DFT results

EuZrI₆ in C2/c; r2SCAN+rVV10; average Bader charge of Eu: 1.52 e; average Bader charge of Zr: 2.01 e; average Bader charge of I: -0.59 e
Y₃PtIn₃Ge₂ in P6̄2m; r2SCAN meta-GGA; average Bader charge of Y: 1.61 e; average Bader charge of Pt: -1.72 e; average Bader charge of In: 0.00 e; average Bader charge of Ge: -1.56 e
La₂CrIr₃As₄ in P4̄m2; r2SCAN meta-GGA; average Bader charge of La: 1.60 e; average Bader charge of Cr: 0.79 e; average Bader charge of Ir: -0.87 e; average Bader charge of As: -0.34 e
HfNbSi₂P₂ in P4mm; r2SCAN meta-GGA; average Bader charge of Hf: 1.70 e; average Bader charge of Nb: 1.32 e; average Bader charge of Si: -0.49 e; average Bader charge of P: -1.02 e